- organosilicate glass (SiCOH) with CH3/Si = 2/3 (Si27C18O45H54 model), one triplet O2 molecule, at one supercell's bottleneck, with a closest O–H contact of 2.23 Å and its centre 1.84 Å from the nearest atom of the empty host: transition-state theory on r2SCAN+rVV10 (remark: not checked against measurements; the glass is a bond-switching model; the search can miss sites where the gas takes an electron or reacts; uncertain by an order of magnitude or more; a real film may be far more permeable) decimal logarithm of the permeability P (mol m⁻¹ s⁻¹ Pa⁻¹) of that simulation cell in the dilute-gas limit at 25 °C -21.2, decimal logarithm of the permeability P (mol m⁻¹ s⁻¹ Pa⁻¹) of that simulation cell in the dilute-gas limit at 200 °C -18.8, decimal logarithm of the permeability P (mol m⁻¹ s⁻¹ Pa⁻¹) of that simulation cell in the dilute-gas limit at 400 °C -17.6
- SiO2 on Si(001) (model 3), O atom (bonded to 2 Si at 1.60 Å with an angle of 163°; 5.5 Å from the defect's centre; 3.6 Å into the amorphous SiO2 from the interface) at interstitial H (charge +1; 4.8 Å into the amorphous SiO2 from the interface) in a stack: PBEsol ΔSCF on HSE06 geometries (remark: atoms' shifts narrowly missed their lab check; one small model of the interface) O 1s binding energy shift with respect to the same atom without the defect 0.49 eV, O 1s core-level shift in the initial-state approximation, with respect to the same atom in the absence of the defect 0.48 eV, O 1s ΔBE, final-state part (with defect minus without, same atom) 0.01 eV
- gas-phase dissociative electron attachment e⁻ + HfCl(NMe2)3 → Hf(NMe2)3⁻ + Cl: B2GP-PLYP-D3(BJ)//ωB97X-D3(BJ) (remark: not checked against measurements) thermochemical threshold at 0 K 5.51 eV
- gaseous YS⁺, cation of: yttrium monosulfide: ωB97M-V//ωB97X-D3(BJ) spin multiplicity of the lowest electronic state 1
- oxygen vacancy with 2 incorporated fluorine atoms near the interface of amorphous Al2O3 on amorphous InGaZnO4, 0.2 Å deep in a-InGaZnO4, measured from interface 1: HSE06 hybrid DFT (remark: one site in one model) net spin moment of the cell at charge +1 1 μB, largest local magnetic moment by Hirshfeld analysis, on O, charge state +1 0.49 μB
- hydrogen at the coincidence-lattice interface of molybdenum (110) with the tantalum-terminated (0001) face of WC-type TaN, one solute per 1.05 nm² of interface, lattice-matched at 15:14 surface cells with a 0.4° twist, mismatch strain of 1.4% and -0.7% taken up by TaN: r2SCAN meta-GGA (remark: not checked against measurements; an idealized interface, with no sites tried inside the TaN; the host has moments that may be an artifact) energy to move a solute from an interstitial site in bulk Mo to the Mo fracture surface (negative if bound) -1.40 eV
- H atom adsorbed on Ru(0001) at a F precoverage of 9.8 nm⁻², in-plane cell area 1.02 nm²: optB88-vdW//rev-vdW-DF2 (remark: the same calculation in rev-vdW-DF2 missed its lab check on clean surfaces) formation energy w.r.t. H2 gas -0.36 eV, ΔΔE_ads vs. clean surface (positive = weaker binding) 0.20 eV
- TiN (titanium nitride) (Fm-3m), fully relaxed (110)[001] shear deformation: r2SCAN meta-GGA (remark: past the first instability in r2SCAN) strain along the plane normal under 31.5% shear -0.9 %, strain along the plane normal under 35% shear -0.9 %, strain along the plane normal under 38.5% shear -0.2 %, strain along the plane normal under 42% shear 2.2 %, strain along the plane normal under 45.5% shear 4.9 %
- ferroelectric o-phase (Pca21) Hf0.5Zr0.5O2 (111) layer between two grounded Co (0001) contacts, 6 cation monolayers, chemically ordered, hcp Co epitaxially strained to the ferroelectric, atomically sharp interfaces, monodomain, P referenced to the Fm-3m fluorite phase: RPBE on r2SCAN+rVV10 geometries (remark: the same calculation in r2SCAN+rVV10 missed its lab check; includes any change in the interface's bonding) n-type Schottky barrier for P away from the electrode relative to P toward it 0.01 eV
- Mo2N (molybdenum nitride) (I41/amd), freestanding 0.75-nm-thick (101)-oriented thin film, 12 atomic planes thick, molybdenum outermost on each side, initially 0.94 Å from the molybdenum–nitrogen plane beneath: PBEsol + non-self-consistent spin-orbit coupling on rescaled r2SCAN geometries density of states at the Fermi level 0.690 states/(eV atom)
- the gas-phase ligand exchange SnCl4 + AlI3 → SnCl3I + AlClI2: PBE0-D3(BJ) on a saddle from the learned potential OrbMol-v2 (remark: not checked against measurements; DFT didn't confirm this saddle) electronic energy change from the separated reactants to the transition structure on the singlet potential energy surface -45.6 kJ mol⁻¹
- interstitial C impurity in the Σ23 (5 -14 3)/(-5 -13 6) asymmetric boundary of bcc Mo, misorientation angle 40.5°, 82 sites prescreened with a machine-learned potential, this one at rank 34 from the most stable, 0.66 solute atoms per square nanometre: DFT (PBEsol) (remark: not checked against measurements) segregation energy E_seg, referenced to the lowest-energy site in bulk Mo (negative means segregation is favorable) -1.46 eV
- a-Al2O3 with a surface OH coverage of 7.2 per nm², reaction SiCl4 → SiCl3* + Cl*, A = 1.11 nm² per cell: r2SCAN+rVV10 (remark: not checked against measurements; a product has no bond to the surface, and might desorb; one patch of a glass that a learned potential made; other bonds change too; the slab has a lower form) energy of the adsorbed products relative to the separated reactants, with surface annealing -1.20 eV
- As on an interfacial Si site (coincidence interface, Si-terminated CoSi2(111) / Ta-terminated WC-type TaN(0001)), on the most loosely packed Si site, 0.86 nm²/solute, 7:12 matched surface cells, rotated 10.9°, TaN strained by -2.2%/-2.2%: r2SCAN meta-GGA (remark: not checked against measurements; an idealized interface, with no sites tried inside the TaN) energy change on moving the solute from a substitutional site in bulk CoSi2 to the segregation site -0.41 eV
- 5-layer stack of MoS2 in AbA CaC AbA BaB AcA stacking, stacking listed bottom to top, anions in uppercase: r2SCAN+rVV10 (remark: not checked against measurements) interlayer binding energy per interface 22.18 meV Å⁻², change in electrostatic potential from the bottom vacuum to the top vacuum -56.6 mV, P_2D (out of plane, positive upward) -0.501 pC/m
- amorphous SiO2 with 4.1 OH per nm², reaction OH* + MeSH → SMe* + H2O (MeSH = methanethiol), 1.45 nm² cell: rev-vdW-DF2//r2SCAN+rVV10 (remark: r2SCAN+rVV10 missed its lab check on barriers; one patch of a glass that a learned potential made; the reference surface relaxed to a lower form; the slab has a lower form) energy of the transition state with respect to the separated reactants 1.04 eV
- isolated system of one neutral copper atom and one neutral arsenic atom, lowest-energy state found, zero impact parameter, as a function of c.m. collision energy: scalar-relativistic MP2 (remark: not checked against measurements) internuclear separation at closest approach for E = 1 eV 1.692 Å, internuclear separation at closest approach for E = 3 eV 1.606 Å, internuclear separation at closest approach for E = 10 eV 1.439 Å, internuclear separation at closest approach for E = 30 eV 1.236 Å, internuclear separation at closest approach for E = 100 eV 0.997 Å, internuclear separation at closest approach for E = 300 eV 0.792 Å
- Si4O5N2/Si(001), Si atom (bonded to 2 O at 1.59 to 1.63 Å and 2 N at 1.72 to 1.78 Å; 2.5 Å from the defect's centre; 1.5 Å into the amorphous Si4O5N2 from the interface) at a Si dangling bond (backed by two N and one O) (charge +1; 1.4 Å into the amorphous Si4O5N2 from the interface) in a stack: PBEsol ΔSCF on HSE06 geometries (remark: atoms' shifts narrowly missed their lab check; one small model of the interface; the frozen core made Si's shifts 12% too large in test molecules) Si 2p binding energy shift with respect to the same atom without the defect 1.06 eV, Si 2p core-level shift in the initial-state approximation, with respect to the same atom in the absence of the defect 1.09 eV, Si 2p ΔBE, final-state part (with defect minus without, same atom) -0.03 eV
- Pb2ZrTiO6 (R3m), interstitial W: r2SCAN with HSE06 band edges (remark: a lower state may be missing; spin-orbit coupling matters here, and is left out; less sure for a partly filled d or f shell; a charge may not be stable; the host's gap is unsure) (+4/+3) level relative to the valence band maximum 2.36 eV, (+4/+3) level's depth below the conduction band minimum 1.52 eV, (+3/+2) level relative to the valence band maximum 2.54 eV, (+3/+2) level's depth below the conduction band minimum 1.33 eV, (+2/+1) level relative to the valence band maximum 2.71 eV, (+2/+1) level's depth below the conduction band minimum 1.16 eV
- Mo_i in amorphous Al2O3, total charge +3, E_F halfway between the band edges, sample mean over cells with the metal at each cell's lowest-energy site: DD-PBE0 on r2SCAN geometries (remark: not checked against measurements; a learned potential made the glass; the glass settled further in some cells) solution energy (atomic Mo reference) -4.59 eV
- (111)-oriented CoSi2–C–CoSi2 sandwich with Si-terminated CaF2-structure leads and 11.4 interlayer atoms per nm², written bottom/top, close-packed rows ∥, the two leads aligned with each other: r2SCAN meta-GGA (remark: this method missed its lab check; an idealized interface; a lower structure may exist) W_sep (weakest cleavage plane) 1.81 J/m²
- process C6HF5(g) + e⁻ → C6F5(g) + H⁺(g) + 2e⁻, parent molecule: pentafluorobenzene: PBE0-D3(BJ)//ωB97X-D3(BJ) thermochemical threshold at 0 K 18.56 eV
- clean Ir(111), C atom (bonded to 3 F and C; C-F 1.34 to 1.35 Å, C-C 1.52 Å) of intact adsorbed hexafluoroacetylacetone (enol), areal coverage of 0.98 per square nanometer: PBEsol ΔSCF on r2SCAN+rVV10 geometries (remark: not checked against measurements) core-level C 1s binding-energy shift (relative to C bonded to 3 F and C in gaseous Hhfac, 1.34, 1.34, 1.34 and 1.52 Å from its heavy neighbours, after adding the adsorbate-free surface's work function) -2.01 eV
- aqueous cleavage of the Si-H bond of SiH-H on an edge of a ten-atom cage cut from silicon and capped with H, as on a (100) face (a cluster model of silicon) by water, +3 explicit H2O, pure H2O, direct, no adduct: ωB97M-V/SMD//B3LYP-D4 (remark: this method missed its lab check) Gibbs free energy of association of the separated reactants into the reactant complex at 25 °C 20.6 kJ mol⁻¹, activation free energy ΔG‡ for Si–H scission with Si–O bond formation and 4 H transfers at 25 °C (referenced to infinitely separated reactants) 134.1 kJ mol⁻¹, ΔG of the product complex vs. separated reactants (25 °C) -32.7 kJ mol⁻¹